r2SCAN meta-GGA predicts that Sr2HfTiO6 (I4/m) (remark: doubtful: the cell and its end members may not have kept one structure) has an alloy formation enthalpy from the I4/mcm parent compounds SrTiO$_3$ and SrHfO$_3$ of 8.336 meV per atom.